According to r²SCAN, a (10-10)-oriented surface of BiGa16As15 in P3m1 has a surface energy of 0.55 J m⁻². At the r2SCAN+rVV10 level, Ba2Ge5N8 in Pmn21 shows an average volume per atom of 14.3 A^3/atom. According to G0W0 from r2SCAN (with r2SCAN's spin-orbit coupling added), AlAsO4 in I41md has a calculated spin-orbit-corrected G0W0 minimum direct gap of 3.80 eV and a calculated difference between the direct and fundamental band gaps (G0W0+SOC) of 0.00 eV. According to r²SCAN, Cu2TlSe2 in I4/mmm has a bulk modulus B_0 of 43 GPa. According to r²SCAN, Zr16Ca3SrC12N8 in R-3m has a theoretical density of 6.01 g/cm^3, a ΔE vs. competing phases of 35 meV per atom and an electronic density of states at the Fermi level N(E_F) of 0.11 per eV per atom. At the r²SCAN level, a (10-17)-oriented surface of AlCo3O6 in R3 (non-spin-polarized) (remark: may be polar) shows a surface energy of 2.46 J m⁻². According to r²SCAN, Sc2Hf3MoN6 in C2/m has a bulk modulus B_0 of 263 GPa. According to r2SCANh, Ag3AuIn2S6O24 in P-1 has an average volume per atom of 13.6 A^3/atom.